Computed values

## monoclinic HfO2 (P21/c), Sr on Hf's site next to interstitial Cu, charge +2, spin 1/2, about C1 symmetry, nucleus: Hf with 7 O at 2.01 to 2.33 Å, 2.08 Å from the atom with the most spin
HSE06 results
remark: the isotropic part lacks core polarization
smallest-magnitude principal value of the ¹⁷⁷Hf hyperfine tensor: -25.4 MHz
intermediate-magnitude principal value of the ¹⁷⁷Hf hyperfine tensor: -27.0 MHz
¹⁷⁷Hf principal hyperfine coupling constant (largest in magnitude): -28.6 MHz